Computed values

crystal; symmetry; method; effective mass of electrons [m_0]
elpasolite Cs₂NaScBr₆; -; r²SCAN+rVV10; 3.50
C₃H₆BiI₂NS₂; C2/c, no. 15; r²SCAN+rVV10; 2.20
Cu₂Mn₂O₇; Fdd2, no. 43; r²SCAN+U; 2.10
C₂₆H₁₂N₄S₂; P1̄, no. 2; r²SCAN+rVV10; 2.20
TiPdPb; F4̄3m, no. 216; r2SCAN; 1.00
SnSbSe; R3̄m, no. 166; r²SCAN+rVV10; 0.30
Cs4ThO4; C2/m; r²SCAN+rVV10; 0.69
AgCd₂InS₄; I4̄2m, no. 121; r²SCAN+rVV10; 0.15
Sr₂LuWO₆; C2/m, no. 12; r²SCAN+U; 0.98
Cs₂Na₃Cl₅; Immm, no. 71; r²SCAN+rVV10; 0.59
Rb₃Ac₂PuTe₆; C2/m, no. 12; r²SCAN+rVV10; 20.00
LiRuTeO6; P42nm; r2SCAN; 1.60
rubidium pentafluoroaluminate (Rb₂AlF₅); P4/mmm, no. 123; r2SCAN; 0.64
Cu₂MgGeSe₄; I4̄2m, no. 121; r2SCAN; 0.12
AcMnAsO₆; P312, no. 149; r²SCAN+U; 11.00
BaRuPoO6; P312; r2SCAN; 5.20